compound, space group, system, theory, remark, isotropic component of the ¹⁷⁷Hf hyperfine tensor [MHz], dipolar ¹⁷⁷Hf hyperfine coupling constant T (A∥ = a_iso + 2T) [MHz]
HfO2, Pca21, "N on O's site next to a vacancy of O, charge 0, spin 1/2, on the O site with 3 Hf at a mean 2.10 Å and the O site with 4 Hf at a mean 2.18 Å, about C1 symmetry, nucleus: Hf with 5 O at 2.08 to 2.19 Å and 1 N at 2.12 Å, 3.92 Å from the atom with the most spin", DD-PBE0 on HSE06 geometries, "hardly checked against measurements for such a metal; the electron may be partly the host's own; the orbital term is left out, and may be large; the isotropic part lacks core polarization", 58.6, 6.97